DFT results

## tetragonal ErGeS (P4/nmm)
MACE-MPA-0 (machine-learned potential) results
G_VRH: 48.04 GPa
isotropic Young's modulus in the Voigt–Reuss–Hill (VRH) scheme: 120.8 GPa
C11: 151.1 GPa
C12: 73.89 GPa
C13: 44.75 GPa
C33: 126.0 GPa

## tetragonal Mg₄RhPd (P4/mmm)
PET-OMAD-S (machine-learned potential) results
G_VRH: 37.47 GPa
isotropic Young's modulus in the Voigt–Reuss–Hill (VRH) scheme: 94.60 GPa
C11: 115.2 GPa
C12: 64.50 GPa
C13: 51.52 GPa
C33: 66.79 GPa

## Ca2MgNAs (P4/mmm)
PET-OMat-S (machine-learned potential) results
G_VRH: 52.82 GPa
isotropic Young's modulus in the Voigt–Reuss–Hill (VRH) scheme: 125.1 GPa
C11: 138.1 GPa
C12: 16.55 GPa
C13: 36.86 GPa
C33: 139.6 GPa

## tetragonal InGaAl₂P₄ (P4̄m2)
PBEsol results
G_VRH: 42.88 GPa
isotropic Young's modulus in the Voigt–Reuss–Hill (VRH) scheme: 109.3 GPa
C11: 147.8 GPa
C12: 34.54 GPa
C13: 61.50 GPa

## rhombohedral GaAl₄As₅ (R3m)
PET-OMAD-S+D3(BJ) (machine-learned potential) results
G_VRH: 36.77 GPa
isotropic Young's modulus in the Voigt–Reuss–Hill (VRH) scheme: 94.21 GPa
Poisson's ratio (Voigt–Reuss–Hill average): 0.281
Vickers hardness (empirical model): 5.552 GPa
polycrystalline longitudinal elastic wave velocity v_l: 5.407 km s⁻¹
polycrystalline transverse sound velocity: 2.984 km s⁻¹

## monoclinic La₂AgAuO₆ (Pm)
MACE-MPA-0 (machine-learned potential) results
G_VRH: 41.65 GPa
isotropic Young's modulus in the Voigt–Reuss–Hill (VRH) scheme: 110.0 GPa
Γ-point frequency of the computational cell's topmost phonon branch: 598.0 cm⁻¹
Poisson's ratio (Voigt–Reuss–Hill average): 0.321
polycrystalline longitudinal elastic wave velocity v_l: 4.646 km s⁻¹
polycrystalline transverse sound velocity: 2.388 km s⁻¹

## tetragonal LaZr₂N₃ (I4/mmm)
MACE-MPA-0 (machine-learned potential) results
G_VRH: 96.00 GPa
isotropic Young's modulus in the Voigt–Reuss–Hill (VRH) scheme: 243.5 GPa
C11: 307.6 GPa
C12: 127.1 GPa
C13: 103.8 GPa
C33: 293.9 GPa

## rhombohedral V₂CoC (R3m)
PET-OMat-S (machine-learned potential) results
G_VRH: 76.80 GPa
isotropic Young's modulus in the Voigt–Reuss–Hill (VRH) scheme: 204.1 GPa
C11: 347.2 GPa
C12: 111.3 GPa
C13: 135.4 GPa
C33: 330.8 GPa